Calculated properties

Within r²SCAN-D4//PBE0-D3(BJ), the gas-phase reaction Ta(OEt)5 + H2 → TaH(OEt)4 + EtOH (remark: not checked against measurements) is found to have a ΔrH(298 K) of 130.2 kJ mol⁻¹.
Within r²SCAN+rVV10, a Pca2_1 HfO2 (111) slab in vacuum (2 cation layers) (polar axis ∥ c, bare, relaxed in-plane cell, as-cut areas, +/− faces defined by as-cut P) (remark: not checked against measurements; the film left that phase as it relaxed, and what it became depends on the search) is found to have a lower principal in-plane strain from the bulk's lattice (positive if tensile) of -8.86 %, a higher principal in-plane strain from the bulk's lattice (positive if tensile) of -6.34 % and an energy gained by relaxing the in-plane lattice of 305.7 meV per cation.
Within ωB97X-D3(BJ), gaseous GaCl2(NH2)⁺ (doublet, cation of: amidodichlorogallium) is found to have a Hirshfeld charge of the gallium atom of 0.68 e, a Hirshfeld charge q(Cl) per atom of -0.06 e, an amido ligand charge (Hirshfeld) of 0.43 e, a Hirshfeld spin density on Ga of 0.04, a Hirshfeld spin population per Cl atom of 0.01 and a net spin population on the amido moiety in the Hirshfeld scheme of 0.95.
Within ωB97M-V/C-PCM//B3LYP-D4, the bond-breaking attack of aqueous HF2⁻ on the Si–Cl bond of a Si(OSiH3)2(OH)-Cl cluster modeling a residual Cl impurity in SiO2 (direct reaction in 1 M etchant without forming an adduct, 3 extra explicit solvent waters) (remark: this method missed its lab check) is found to have a G_rel of the reactant complex (RC) at 25 °C, with the infinitely separated reactants set to zero of 19.7 kJ mol⁻¹, a transition-state free energy relative to infinitely separated reactants at 25 °C (Si–F bond forms as Si–Cl bond breaks) of 36.1 kJ mol⁻¹ and a G(product complex) − G(separated reactants) at 25 °C of -57.0 kJ mol⁻¹.
Within DFT (r2SCAN), an O atom (bonded to 2 In and 1 Ga; 2.82 Å from the defect) at an O vacancy (charge +2; the missing O was bonded to 1 In, 1 Ga and 1 Zn; nearest metals In at 1.7 Å, Zn at 2.1 Å, Zn at 3.0 Å, Ga at 3.1 Å and Ga at 3.4 Å) in amorphous-phase InGaZnO4 (remark: such values missed their lab check; a learned potential made the glass; includes a lasting rearrangement of the glass) is found to have an electric quadrupole coupling constant C_Q of the O-17 nucleus of 2.63 MHz and an EFG asymmetry parameter η of 0.44.
Within hybrid DFT (HSE06), an O vacancy near the amorphous Al2O3/β-Ga2O3(-201) interface (3.1 Å into the β-Ga2O3 from interface 2, at a site bonded to 3 Ga) (remark: one site in one model) is found to have a total spin magnetisation in charge state 0 of 0.00 μB and a d(Ga–Ga), shortest across the vacancy in the 0 charge state of 3.12 angstrom.
Within ωB97M-V//ωB97X-D3(BJ), dissociative ionization of gas-phase SiOI2 by electron impact to give SiOI⁺ + I + 2e⁻ (remark: not checked against measurements) is found to have an E_th (thermochemical, 0 K) of 11.33 eV.
Ga0.75Sc0.25N (wurtzite), In content 16.7% of cation sites (fully relaxed, single Ga28Sc12In8N48 SQS) was studied in hybrid DFT (HSE06) (remark: not checked against measurements), where its lattice parameter a equals 3.329 angstrom and its lattice constant c equals 5.295 angstrom.